Computed values

r2SCAN+rVV10 run on (H3O)UO2(PO4)·3H2O in P2_1, No. 4 finished: energy of formation = -1.72 eV per atom [lab value: UO2HPO4(H2O)4 (H-autunite): formation enthalpy = -829.3 kcal/mol (298 K)]
r2SCAN run on MnVMoO6 in P1, No. 1 finished: energy of formation = -2.19 eV per atom
r2SCAN run on CsTi2F9 in P4/mmm, No. 123 finished: energy of formation = -3.53 eV per atom
r2SCAN+rVV10 run on TaTe2Br6 in P-1 finished: energy of formation = -0.75 eV per atom
r2SCAN run on Lu2NiAs2 in P6_3/mmc, No. 194 finished: energy of formation = -1.32 eV per atom
optB86b-vdW run on Pt3Te2Se4 in P3m1, No. 156 finished: energy of formation = -0.36 eV per atom
r2SCAN run on double perovskite Sr2InReO6 finished: energy of formation = -2.39 eV per atom
r2SCAN+D4 run on (C4N2Cl4)(Cl2) in P2/m finished: energy of formation = -0.04 eV per atom
r2SCAN run on CaAcV2O6 in Pmn2_1, No. 31 finished: energy of formation = -3.16 eV per atom
r2SCAN run on Li2BeTiO4 in Pc finished: energy of formation = -2.84 eV per atom
r2SCAN run on AcPuO4 in R-3m, No. 166 finished: energy of formation = -3.41 eV per atom
HSE06 run on perovskite LiEuH3 finished: energy of formation = -0.57 eV per atom
r2SCAN run on YNi8BeSi4 in I4/mcm, No. 140 finished: energy of formation = -0.63 eV per atom
r2SCANh run on hexagonal ZnSe finished: energy of formation = -0.90 eV per atom [lab value: ZnSe (F-43m): formation enthalpy = -170.3 kJ/mol, or -0.8825 eV/atom]
r2SCAN run on VRuP2 in P-3m1, No. 164, no spin finished: energy of formation = -0.63 eV per atom
PBE run on CaPbSiO5 in C2/c finished: energy of formation = -2.15 eV per atom